First-principles data

gaseous WF5(OSiMe3), name: pentafluoro(trimethylsiloxo)tungsten by B2GP-PLYP-D3(BJ)//ωB97X-D3(BJ) (remark: not checked against measurements) → VIE 11.31 eV, IE_ad 10.00 eV, VEA 1.72 eV, adiabatic electron affinity EA_ad 2.38 eV, VDE of the anion 3.02 eV